Simulation summary

Formula; Space group; Method; net magnetic moment μ [μ_B/atom]
Rb4CuAuCl8; Cmmm; r2SCAN+D3; 0.00
Fe2CoSn3; Cmmm; r²SCAN; 1.11
MgCrV2O6; R3; r2SCAN+rVV10; 0.00
K3Ta3O6(BO3)2; P-62m; HSE; 0.00
NaLiCrO3; Fddd; r2SCAN+U; 0.00
NiAs-type titanium(II) selenide; -; r²SCAN; 0.00
CuHgSeI; P2/m; HSE06+D3; 0.00
Fe(IO3)3 (iron iodate); R-3; r2SCAN+rVV10; 0.00
spinel zinc gallium oxide; -; HSE; 0.00
La4Y2O9; C2/m; GGA-PBE; 0.00
Lu4(CN2)3Cl6; C2; GGA-PBE; 0.00
MgPdCuAu; I-4m2; r²SCAN; 0.00
Zr6Sb2As; P-62m; r²SCAN; 0.00
Ru4Pt5Sb; Cmmm; r²SCAN; 0.00
ThRhSn; F-43m; r²SCAN; 0.22
CaLaCu2O4; I-42m; GGA-PBE; 0.00
NaAlTe2; I-42d; HSEsol; 0.00
Li5Sb; P6/mmm; GGA-PBE; 0.00
GaI (gallium(I) iodide); Fm-3m; r²SCAN; 0.00
CoF4 (cobalt(IV) fluoride); I41md; HSE; 0.00
NbSiSe4Br4; P-1; DFT-LDA; 0.00
ScTi3N5; Cm; r²SCAN; 0.00
OsSBr9; R3; r2SCAN+rVV10; 0.00
CeTa3O9; Pmmm; r²SCAN; 0.00